DFT results

interface-adjacent O vacancy in the SiO2/4H-SiC(11-20) heterostructure, 4.7 Å into the amorphous SiO2 from interface 2, at a site bonded to 2 Si by TASK (remark: one site in one model; shallow levels aren't counted) => thermodynamically stable charge state with E_F at the 4H-SiC valence band maximum 2 e, equilibrium charge state at E_F = E_C in 4H-SiC 0.00 e